Calculated properties

RPBE on r²SCAN geometries gives vanadium diffusion by exchange with a vacancy in ScAl (Pm-3m) (substitutional on the Al site, paired with V_Al) (remark: the same calculation in r2SCAN missed its lab check; the whole cell distorts, so it may depend on the cell's size; an upper bound) an Ea for diffusion at constant cv of 2.60 eV.
optB86b-vdW on r²SCAN geometries gives tin diffusion by exchange with a vacancy in RuSi (Pm-3m) (Sn substituting for Ru together with an Ru vacancy as the initial state, whose lowest-energy solute-vacancy complex places Sn on an Si site) (remark: the same calculation in r2SCAN missed its lab check; may not be converged with the cell's size; an upper bound) an Ea for diffusion at constant cv of 2.64 eV.
optB86b-vdW on r²SCAN geometries predicts that calcium diffusion by exchange with a vacancy in HfB2 (P6/mmm) (substitutional on the Hf site, paired with V_Hf) (remark: the same calculation in r2SCAN missed its lab check; may not be converged with the cell's size) has an Ea for diffusion at constant cv of 6.50 eV.
DFT-r2SCAN predicts that hafnium diffusion by exchange with a vacancy in ZrSi2 (Cmcm) (replacing Zr, paired with a vacancy on the Zr sublattice, axis lengths c < a < b) (remark: this method missed its lab check) has an Ea for diffusion at constant cv of 5.23 eV.
DFT-r2SCAN gives osmium diffusion by exchange with a vacancy in Nb4N3 (I4/mmm) (substitutional on the Nb site, paired with V_Nb) (remark: this method missed its lab check) an Ea for diffusion at constant cv of 3.06 eV.
RPBE on r²SCAN geometries predicts that Au migration by the vacancy mechanism in MoN (Pnma) (on Mo's site, paired with a vacancy of Mo, axes b < c < a) (remark: the same calculation in r2SCAN missed its lab check; the perfect host can distort, which makes this less sure; a structure wasn't relaxed in its final electronic state) has an Ea for diffusion at constant cv of 2.07 eV.
PBEsol on r²SCAN geometries gives tantalum diffusion by exchange with a vacancy in VN (P-6m2) (on the V sublattice, in a pair with one V vacancy) (remark: the same calculation in r2SCAN missed its lab check) an Ea for diffusion at constant cv of 2.61 eV.
PBEsol on r²SCAN geometries predicts that iron diffusion by exchange with a vacancy in WC (P-6m2) (substitutional on the W site, paired with V_W) (remark: the same calculation in r2SCAN missed its lab check) has an Ea for diffusion at constant cv of 3.62 eV.
RPBE on r²SCAN geometries predicts that vanadium diffusion by exchange with a vacancy in HfN (Fm-3m) (substitutional on the Hf site, paired with V_Hf) (remark: the same calculation in r2SCAN missed its lab check) has an Ea for diffusion at constant cv of 3.39 eV.
optB86b-vdW on r²SCAN geometries gives Na migration by the vacancy mechanism in RuTi (Pm-3m) (on Ru's site, paired with a vacancy of Ru) (remark: the same calculation in r2SCAN missed its lab check; an upper bound) an Ea for diffusion at constant cv of 3.84 eV.
DFT-r2SCAN predicts that tantalum diffusion by exchange with a vacancy in NbB2 (P6/mmm) (substitutional on the Nb site, paired with V_Nb) (remark: this method missed its lab check; the ideal crystal is unstable in this method) has an Ea for diffusion at constant cv of 6.17 eV.
PBEsol on r²SCAN geometries gives Ca migration by the vacancy mechanism in NiSi (Pnma) (on Si's site, paired with a vacancy of Si, axes b < a < c) (remark: the same calculation in r2SCAN missed its lab check; an upper bound) an Ea for diffusion at constant cv of 0.74 eV.
PBEsol on r²SCAN geometries gives magnesium diffusion by exchange with a vacancy in Ni3Si (Pm-3m) (substitutional on the Ni site, paired with V_Ni) (remark: the same calculation in r2SCAN missed its lab check; an upper bound) an Ea for diffusion at constant cv of 0.98 eV.
RPBE on r²SCAN geometries predicts that tantalum diffusion by exchange with a vacancy in Mo3Si (Pm-3n) (substitutional on the Mo site, paired with V_Mo) (remark: the same calculation in r2SCAN missed its lab check; an upper bound) has an Ea for diffusion at constant cv of 3.01 eV.
PBEsol on r²SCAN geometries predicts that niobium diffusion by exchange with a vacancy in TiAl3 (I4/mmm) (Nb substituting for Al together with an Al vacancy as the initial state, whose lowest-energy solute-vacancy complex places Nb on an Ti site) (remark: the same calculation in r2SCAN missed its lab check) has an Ea for diffusion at constant cv of 0.98 eV.
PBEsol on r²SCAN geometries gives scandium diffusion by exchange with a vacancy in PtAl2 (Fm-3m) (substitutional on the Al site, paired with V_Al) (remark: the same calculation in r2SCAN missed its lab check) an Ea for diffusion at constant cv of 0.75 eV.